{"compound": "Br1 N1 Nd2 O1", "space_group": "P3m1, no. 156", "method": "r²SCAN", "remark": "4f levels left out", "theoretical minimum direct energy gap [eV]": 2.76}